Compound  Symmetry  Case  Theory  Result  expt.
trigonal LiMnTe2  #164  -  DFT-r2SCAN  density 5.48 g/cm3; cohesive energy 3.05 eV/atom; total density of states (TDOS) at E_F 0.399 per eV per atom  -
CaNi3  R-3m  (0001) surface  RPBE  RPBE ΔE_ads(*H) -0.58 eV  -
rhombohedral chromia (Cr2O3)  #167  -  r2SCAN+rVV10  ΔH_f -2.49 eV/atom  formation enthalpy -1140 kJ/mol
monoclinic Cu2Si2S5  #5  -  HSEsol  ΔH_f -0.62 eV/atom  -
monoclinic NaBiO2  #15  -  DFT-r2SCAN  hole effective mass in the lightest direction 0.46 m_0; hole effective mass in the heaviest direction 3.23 m_0; hole DOS mass 1.18 m_0; splitting between the top two valence bands at the VBM 0.71 eV; smallest separation ΔE_min to the next band for near-edge hole states 0.67 eV; abs(E_v↑ − E_v↓) 0.00 eV  -
LiBH4  R3m  -  DFT-r2SCAN  cell volume per atom 9.2 Å3/atom  -
orthorhombic CaYCo2O6  #44  -  DFT-r2SCAN  density 5.62 g/cm3; E_hull (compound itself excluded from the hull) 79 meV per atom; cohesive energy 5.53 eV/atom  -
monoclinic Ni6O7  #12  -  r2SCAN+U  cell volume per atom 9.6 Å3/atom  -